DFT results

When TiAlYO$_{5}$ (Pbam) is calculated with r2SCAN meta-GGA, the energy above hull is 0.0 meV/atom, the cohesive energy is 6.89 eV/atom and the density is 4.63 g/cm³.
When olivine ZnTm$_{2}$S$_{4}$ is calculated with r2SCAN meta-GGA (remark: 4f levels left out), the energy above hull is 10 meV/atom and the density is 5.47 g/cm³. Measurements on ZnTm2S4 (Pnma) find a density of 5.43 g/cm³ (olivine type).
When Zn$_{2}$Cd$_{2}$Te$_{3}$Se (C2) is calculated with r2SCAN+rVV10, the energy above hull is 23 meV/atom, the cohesive energy is 2.61 eV/atom, the density is 5.73 g/cm³ and the formation energy with spin-orbit coupling is -0.569 eV/atom.
When Ru$_{2}$Ba$_{5}$O$_{10}$ (C222$_{1}$) is calculated with r2SCAN meta-GGA, the energy above hull is 0.0 meV/atom, the cohesive energy is 5.37 eV/atom and the density is 6.29 g/cm³.
We ran r2SCAN meta-GGA on cubic perovskite cesium lead fluoride and found that its energy above hull is 13 meV/atom, its cohesive energy is 3.92 eV/atom, its density is 5.84 g/cm³ and its formation energy with spin-orbit coupling is -2.624 eV/atom. In the lab, CsPbF3 (Pm-3m) shows a density of 6 g/cm³.
We ran r2SCAN meta-GGA on Ca2MgO3 (P-3m1) and found that its energy above hull is 80 meV/atom, its cohesive energy is 5.46 eV/atom and its density is 3.45 g/cm³.
We ran r2SCAN+rVV10 on Bi$_{2}$Ca$_{2}$Se$_{5}$ (P$\bar{3}$m1) and found that its energy above hull is 15 meV/atom, its cohesive energy is 3.83 eV/atom, its density is 5.94 g/cm³ and its formation energy with spin-orbit coupling is -1.207 eV/atom.
When AgBS$_{2}$ (C2/c) is calculated with r2SCAN+rVV10, the energy above hull is 58 meV/atom, the cohesive energy is 4.21 eV/atom and the density is 4.12 g/cm³.
When LiRbS (P4/nmm) is calculated with r2SCAN meta-GGA, the energy above hull is 0.0 meV/atom, the cohesive energy is 3.15 eV/atom and the density is 2.93 g/cm³.
We ran r2SCAN meta-GGA on Sn$_{3}$In$_{2}$S$_{7}$ (P2$_{1}$/m) and found that its energy above hull is 41 meV/atom, its cohesive energy is 3.50 eV/atom, its density is 4.83 g/cm³ and its formation energy with spin-orbit coupling is -0.558 eV/atom.
We ran r2SCAN meta-GGA on Sm3(BO3)S3 (P-1) (remark: 4f levels left out) and found that its energy above hull is 0.0 meV/atom and its density is 5.79 g/cm³.
When MnCaTeO$_{6}$ (P312) is calculated with r2SCAN+U, the energy above hull is 0.0 meV/atom, the density is 4.74 g/cm³ and the formation energy with spin-orbit coupling is -2.045 eV/atom.
When α-Hg3S2Cl2 (I213) is calculated with r2SCAN+rVV10, the energy above hull is 0.0 meV/atom, the cohesive energy is 2.13 eV/atom, the density is 6.85 g/cm³ and the formation energy with spin-orbit coupling is -0.562 eV/atom. Experiment gives it a density of 6.8 g/cm³ (single crystal).
When V$_{3}$BiO$_{9}$ (C222$_{1}$) is calculated with r2SCAN meta-GGA, the energy above hull is 45 meV/atom, the cohesive energy is 5.49 eV/atom, the density is 4.22 g/cm³ and the formation energy with spin-orbit coupling is -2.222 eV/atom.
We ran r2SCAN meta-GGA on Mg$_{2}$FeH$_{6}$ (magnesium iron hydride) (Fm$\bar{3}$m) and found that its energy above hull is 0.0 meV/atom, its cohesive energy is 2.78 eV/atom and its density is 2.85 g/cm³. In the lab, it shows a density of 2.72 g/cm³.
When HfAl$_{2}$O$_{5}$ (Cmcm) is calculated with r2SCAN meta-GGA, the energy above hull is 96 meV/atom, the cohesive energy is 6.87 eV/atom, the density is 5.87 g/cm³ and the formation energy with spin-orbit coupling is -3.396 eV/atom.